rev-vdW-DF2 run on hydroxylated monoclinic ZrO2(-111), with 4.5 bridging OH per nm², band of the O-H stretch of OH bonded to two Zr (the higher in wavenumber of 2 such; one mode per cell) at the reacting site after the step O-H* + HfCl4 → O-HfCl3* + HCl, 1.3 nm² cell (remark: such values missed their lab check in r2SCAN+rVV10; the product may have lower forms) finished: harm. freq. = 3637 cm^-1
HSE06 on r²SCAN+rVV10 geometries run on a (001) superlattice of rutile TiO2 and SiO2, 1 and 3 cation planes in turn, stress-free, space group Cmmm (remark: not checked against measurements) finished: theoretical E_g = 3.64 eV
GGA-PBEsol run on wurtzite AlN doped with 8.33% In on the cation sites, (0001) film at +2% biaxial strain, one quasi-random Al44In4N48 cell (remark: not checked against measurements) finished: lattice constant a = 3.209 Å, c-axis lattice parameter = 4.983 Å
rev-vdW-DF2 run on CH3N(C)CH2CH2NCH3 on Al/Ni-terminated NiAl(110) (remark: this method missed its lab check) finished: E_f [CH4(g)/NH3(g)/H2(g) reference] = 5.56 eV
r²SCAN-D4//ωB97X-D3(BJ) run on reactant complex of the gas-phase reaction Hf(N(CH3)2)4 + Si(OH)(NH2)3 → Hf(OSi(NH2)3)(N(CH3)2)3 + HN(CH3)2, singlet; second reactant: a molecular model of a silanol on nitride; surface modeled: silicon nitride (remark: not checked against measurements) finished: H(298 K) − ΣH(free reactants, 298 K) = -63.9 kJ/mol
HSE06 (relaxed in HSE06) run on N on O's site in amorphous In-Zn oxide (In:Zn = 2:1), mean over sites (remark: a learned potential made the glass; not checked against measurements, and a related check on crystals missed; the sites that gave a value needn't be typical) finished: ΔE for filling V_O with ½N2 (q = 0 → -1, E_F = E_CBM, negative if favorable) = 1.29 eV
HSE run on sellaite (MgF2), hafnium-for-magnesium substitution finished: Hf–F nearest-neighbour bond length for charge +2 = 1.99 Å, Hf off-site displacement, q = +2 = 0.01 Å, Hf–F nearest-neighbour bond length for charge +1 = 2.03 Å, Hf off-site displacement, q = +1 = 0.01 Å, Hf–F nearest-neighbour bond length for charge 0 = 2.11 Å, Hf off-site displacement, q = 0 = 0.13 Å
transition-state theory on HSE06-D3(BJ)//r²SCAN+rVV10 run on amorphous Si3N4 with surface densities of 4.3 NH2 and 4.3 NH per nm², bis(ethylcyclopentadienyl)ruthenium adsorbed on a full inhibitor layer of HCOOH (bound by HCOOH + NH2* → CHO2* + NH3; 4.3 per nm²), 1.16 nm² cell, gas at 10 Pa (remark: not checked against measurements; one patch of a glass that a learned potential made; the slab has a lower form; with estimated vibrations) finished: log10(θ) at adsorption-desorption equilibrium for the intact molecule, 250 °C, reactions ignored = -3.9
PBEsol + Boltzmann transport with a constant mean free path run on TiNi2Cu (Pmmn, No. 59), r2SCAN structure, axes a < c < b (remark: the same calculation in r2SCAN missed its lab check; so anisotropic that a polycrystal's value can lie far from the mean) finished: apparent Hall density at T = 295 K based on the magnitude of the average R_H = 7.37 ×10²² cm⁻³, Hall mobility μ_H at 295 K per nanometer of mean free path = 0.729 cm²/(V s)
HSE06 on r²SCAN geometries run on amorphous form of InGaZnO4, O atom (bonded to 1 In, 1 Ga and 2 Zn; 2.82 Å from the defect) at an O vacancy holding one H (charge +1; as H on metal; the missing O was bonded to 2 In, 1 Ga and 1 Zn; nearest metals In at 2.0 Å, Zn at 2.1 Å, Ga at 2.2 Å, In at 2.8 Å and Zn at 3.2 Å) (remark: such values missed their lab check; a learned potential made the glass; the sign means little, as η is near 1) finished: C_Q(¹⁷O) = -2.64 MHz
ωB97M-V//ωB97X-D3(BJ) run on gaseous RhMe(CO)⁻, anion of: carbonyl(methyl)rhodium finished: lowest-energy spin multiplicity = 2
r²SCAN+rVV10 run on TiO2 in the rutile structure with Al on 2 of the Ti sites and 1 O site left vacant in 8 formula units, lowest arrangement found, (101) film clamped to the lattice of RuO2, space group P1 (remark: not checked against measurements) finished: mean aluminum–ligand distance = 1.871 Å, shortest Al–ligand distance = 1.781 Å, Al-site ECoN = 5.4, maximum displacement of aluminum atoms from their ideal sites = 0.28 Å, mean titanium–ligand distance = 1.926 Å, shortest Ti–ligand distance = 1.751 Å
LDA run on La,Ga-codoped polar orthorhombic (Pca2_1) ZrO2 with La on 3.12% and Ga on 3.12% of the cation sites and compensating vacancies on 1.56% of the O sites, stress-free, one quasi-random Zr30LaGaO63 cell, uniform polarization reversal through the tetragonal structure (remark: not checked against measurements) finished: ΔE_sw (switching barrier) = 24.9 meV per formula unit, relative energy of the reversed state (initial state = 0, dopants not redistributed) = 19.7 meV per formula unit, c-axis spontaneous polarization, half the polarization change on switching = 50.0 μC/cm²
r²SCAN+rVV10 run on Re(0001) with its terrace covered by 1.0 F per nm², etch step *ReF3 + *F → ReF4(g) (the Re is an adatom, and takes F from the terrace), 1.05 nm² cell (remark: not checked against measurements) finished: energy change of the surface reaction up to the adsorbed products, without desorption = 0.51 eV, energy of reaction forming the adsorbed product, lowest-energy structure found = 0.43 eV
rev-vdW-DF2 run on subsurface interstitial H under the Al-terminated Al3Ta(110) surface, the most weakly bound atom of an adsorbed layer of 10.0 H atoms/nm² (7 per cell), with the others left on the surface, most stable site 2.15 to 5 Å deep finished: wavenumber ν̃ of the lowest of three localised hydrogen vibrations in a static lattice = 500 cm^-1, frequency ν of the second stiffest of the three localized H modes with the host held fixed = 577 cm^-1, highest of the three vibrational frequencies of H (host atoms fixed) = 1644 cm^-1
HSE run on La_Si in the TiN(001)/a-SiO2/TiN(001) stack with 1.7 excess O per nm², 2.9 Å from the electrode's outer plane at interface 1, at a site bonded to 1 N + 3 O, 8.6×10¹³ per cm² (remark: one site in one model; the defect moves or rebonds away from this site; another form of the defect shifts it differently; only its sign was checked against measurements) finished: Δφ_bn (positive if EWF rises) = -0.34 eV